First-principles data

With MS-PBEl, we obtain for the (010) surface plane of YWN₃ (C2/m, monoclinic) (5.3 Å thick) (remark: doubtful: it includes the strain energy of another functional's geometry) an E_surf of 1.38 J/m².

With DFT-PBEsol, we obtain for the (001) surface plane of BaAsF (Cmcm, orthorhombic) (10.8 Å thick) an E_surf of 0.46 J/m².

With DFT-PBEsol, we obtain for the (010) surface of ZnAl3 (C2/m) (5.6 Å film) an E_surf of 1.04 J/m².

With DFT (LDA), we obtain for the (110) surface of PdAg8 (I4/mmm) (12.1 Å film) (remark: doubtful: it includes the strain energy of another functional's geometry) an E_surf of 1.43 J/m².